A substitutional Zn dopant (Zn_{Co}) in β-Co (1 in 27) was studied in DFT (LDA), where its N(E) within ~0.4 eV of EF equals 1.237 states/eV per atom, its spin polarization P close to the Fermi level equals -42.27 %, its net μ_spin per cell equals 39.53 Bohr magnetons and its maximum local spin moment equals 1.570 Bohr magnetons.
The (001) surface plane of Ta₂NbGe₆ (C222) (6.7 Å film) was studied in DFT-PBEsol, where its vacuum work function equals 4.4 eV.
The (0001) surface plane of Te-I (5.9 Å film) was studied in HSEsol (remark: doubtful), where its theoretical lowest direct band-gap energy E_dir equals 1.212 eV. When bulk Te (P3121) is measured, the band gap is 0.32 eV (300 K, direct).
The (001) surface plane of Sb₂O₃ (Pccn) (5.4 Å film) was studied in DFT-PBE, where its conduction band minimum below the vacuum level equals 5.1 eV.
Within DFT (r2SCAN), the (112̄0) surface plane of Al₄N₃P (P3m1) (8.2 Å film) is found to have a conduction band minimum below the vacuum level of 3.2 eV.
Sr₂Bi₂O₄BrCl (Amm2) was studied in DFT-PBE, where its directional harmonic mean hole mass ⟨1/mh*⟩⁻¹ equals 2.857 m_0, its highest zone-center phonon frequency of the computed cell equals 535.5 cm-1 and its enthalpy of mixing ΔH_mix from the Cmcm end members SrBiO₂Br and SrBiO₂Cl equals 1.722 meV atom⁻¹.
The (101̄0) surface plane of O1-LiTiS₂ (14.7 Å film) was studied in DFT-PBEsol, where its mean NN distance equals 2.423 Å, its separation of the film's two opposite outermost atomic planes equals 13.70 Å and its separation of the closest pair of atoms equals 2.284 Å.
Sb at the Mo position (Sb_{Mo}) (next to 2 Mo, 2 Se and 4 Te) in MoSeTe (Pm) (25% Sb) was studied in MS2, where its N(E) within ~0.4 eV of EF equals 0.444 states/eV per atom.
The (110) surface plane of diamond-cubic Ge (Fd3̄m) (8.0 Å film, hydrogen-capped) was studied in DFT-PBEsol, where its conduction band minimum below the vacuum level equals 3.5 eV.
A neutral Sc vacancy defect (Vac_{Sc}) (site 1 of 2) in Sc₂AsPO₈ (I4̄m2) (36-atom cell) was studied in revTPSS, where its net μ_spin per cell equals 2.995 Bohr magnetons and its maximum local spin moment equals 0.401 Bohr magnetons.
Within r2SCAN+rVV10, the (101̄0) surface plane of NbMo₂ (P3̄m1) (15.5 Å film) is found to have a N(E) within ~0.2 eV of EF of 0.671 states/eV per atom.
Neutral interstitial Ga (Gaᵢ) in InGa₂As₃ (P1) (24-atom cell, from the pure elements) was studied in rev-vdW-DF2 (remark: doubtful: it includes the strain energy of another functional's geometry), where its formation energy E_f equals 2.4 eV.
Within PET-OMat-S (machine-learned potential), WPtNi (Imm2) is found to have a lowest Γ-point phonon frequency excluding acoustic modes (imaginary reported as negative) of 115.9 cm-1.
The (100) surface plane of Ag₃Al (Pmmn) (9.2 Å film) was studied in DFT (r2SCAN), where its surface energy per unit area equals 1.0 J/m².
Within DFT-PBEsol, Sc₃B₅N₈ (Cm) (remark: doubtful) is found to have a directional harmonic mean hole mass ⟨1/mh*⟩⁻¹ of 1.197 m_0.
Within hybrid DFT (HSE06), SnSi3 (P-3m1) is found to have a theoretical widest DOS gap near the Fermi level EF of 0.490 eV and a theoretical electronic gap between occupied and empty levels of 0.490 eV.
Within DFT-PBE, ZrRuN₂ (R3̄m) (remark: doubtful: it includes the strain energy of another functional's geometry) is found to have a formation energy per atom of -0.8 eV per atom.
Within EAM (force field), the (11-20) surface of CoFe (R-3m) (5.1 Å film) is found to have a surface energy per unit area of 2.0 J/m².
Within PET-OMat-S (machine-learned potential), the (100) surface plane of MoSi2-type Hf₂Cu (I4/mmm) (6.3 Å film) is found to have a surface energy per unit area of 1.9 J/m².
LiLa₂TaO₆ (P2₁/c) was studied in DFT-PBEsol, where its total (electronic + ionic) dielectric constant equals 30.
Within PET-OMat-S (machine-learned potential), the (100) surface plane of GeSiN₂O (P2₁) (9.7 Å film) is found to have a surface energy per unit area of 1.7 J/m².
Sn at the Bi position (Sn_{Bi}) in Cu₂Bi₂Al₂S₃Cl₈ (P6₃/m) (1 in 4) was studied in PBE+D3(BJ), where its unit-cell edge length a equals 6.519 Å, its unit-cell parameter c equals 23.08 Å, its avg. dopant–NN distance (3 neighbors) equals 2.824 Å and its volume change per atom equals -0.214 %.
A neutral Cd-on-Mg antisite defect (Cd_{Mg}) in MgCdSn₂O₆ (R3) (40-atom cell) was studied in HSEsol, where its theoretical widest DOS gap near the Fermi level EF equals 3.236 eV and its theoretical electronic gap between occupied and empty levels equals 3.236 eV.
ZnVF₅ (C2/c) was studied in hybrid DFT (HSE06), where its maximum local spin moment equals 1.519 Bohr magnetons.
Within DFT (LDA), the (100) surface plane of ordered Ta₀.₅Nb₀.₅N (Imm2) (8.7 Å film) is found to have a vacuum work function of 4.5 eV.
In at the Cd position (In_{Cd}) in CdAs₂ (I4₁22) (1 in 8) was studied in DFT (r2SCAN), where its unit-cell edge length a equals 8.051 Å, its unit-cell parameter c equals 4.771 Å, its avg. dopant–NN distance (4 neighbors) equals 2.778 Å and its volume change per atom equals 1.247 %.
WMoS₂Te₂ (Cm) was studied in r2SCAN+D3(BJ), where its electron effective mass m* equals 0.56 m_0.
As at the C position (As_{C}) (next to 3 Mo and 1 Si) in MoSiC₂ (P6₃mc) (1 in 16) was studied in r2SCAN+rVV10 (remark: doubtful: the average over energy may be far from the value at the Fermi level itself, and can even change the other way), where its N(E) within ~0.4 eV of EF equals 0.399 states/eV per atom.
Li at the Zn position (Li_{Zn}) in ordered Mg₀.₇₅Zn₀.₂₅S (P6̄m2) (1 in 4) was studied in MACE-MPA-0 (machine-learned potential), where its substitutional energy equals -0.9 eV.
Br at the Te position (Br_{Te}) (site 2 of 4) in In₃Ga₃Se₂Te₄ (Cm) (1 in 12) was studied in DFT (LDA), where its theoretical widest DOS gap near the Fermi level EF equals 0.436 eV and its theoretical electronic gap between occupied and empty levels equals 0.000 eV.
Within DFT (LDA), the (001) surface plane of MoSi2-type Ti₂Zn (21.4 Å film) is found to have a N(E) within ~0.2 eV of EF of 1.205 states/eV per atom.
The (110) surface of CsCl-type SiRu (Pm-3m) (4.1 Å film) was studied in revPBE, where its vacuum work function equals 4.7 eV.